formula & space group & case & theory & remark & result \\
\hline
4H-silicon carbide & P6$_{3}$mc, hexagonal & F-Si pair (F$_{i}$–Si$_{C}$), polytype 4H, defect charge +1, C position with 4-fold Si coordination at 1.89 Å & DFT-r2SCAN & such values missed their lab check; the frozen core may make Si's shifts 10 to 20% too large & initial-state chemical shift of the silicon 2p binding energy for one atom 0.8 Å from the centre of the defect, referenced to the perfect lattice -0.91 eV; initial-state chemical shift of the silicon 2p binding energy for one atom 2.1 Å from the centre of the defect, referenced to the perfect lattice -0.14 eV; initial-state chemical shift of the silicon 2p binding energy for one atom 2.4 Å from the centre of the defect, referenced to the perfect lattice 1.36 eV; initial-state chemical shift of the Si 2p binding energy with respect to the defect-free host, averaged over 2 atoms located 2.5 Å from the center of the defect -0.15 eV; initial-state chemical shift of the Si 2p binding energy with respect to the defect-free host, averaged over 2 atoms located 3.3 Å from the center of the defect 0.44 eV; initial-state chemical shift of the silicon 2p binding energy for one atom 3.5 Å from the centre of the defect, referenced to the perfect lattice 0.59 eV \\
silicon-I & - & In-Bi pair (In$_{Si}$–Bi$_{Si}$), net charge 0 e & DFT-r2SCAN & such values missed their lab check; one k-point can split like atoms by about 0.3 eV; the frozen core may make Si's shifts 10 to 20% too large & initial-state chemical shift of the Si 2p binding energy with respect to the defect-free host, averaged over 3 atoms located 3.1 Å from the center of the defect -0.42 eV; initial-state chemical shift of the Si 2p binding energy with respect to the defect-free host, averaged over 3 atoms located 3.3 Å from the center of the defect 0.22 eV; initial-state chemical shift of the Si 2p binding energy with respect to the defect-free host, averaged over 5 atoms located 4.1 Å from the center of the defect 0.07 eV; initial-state chemical shift of the Si 2p binding energy with respect to the defect-free host, averaged over 3 atoms located 4.8 Å from the center of the defect -0.08 eV; initial-state chemical shift of the Si 2p binding energy with respect to the defect-free host, averaged over 2 atoms located 5.8 Å from the center of the defect 0.10 eV \\